Q: What does RPBE ΔSCF on r2SCAN+rVV10 geometries give for a surface Ru atom (bonded to H and 9 Ru, and to Si of the adsorbate; 1.2 Å below the adsorbate-free surface's top heavy atom) beside intact adsorbed SiH2(NMe2)2 on Ru(0001), with a quarter layer of O in hcp hollows (2×2) (coverage 0.99 per nm²) (remark: its lab check passed, but had no case like this; at best metastable, as a reacted form is lower; a bond of the surface opens)?
A: The Ru 3d5/2 BE (vs. E<sub>F</sub>, one-point calibration to experiment) is 279.88 eV and the Ru 3d5/2 chemical shift referenced to the substrate's own Ru 3d5/2 line is -0.12 eV.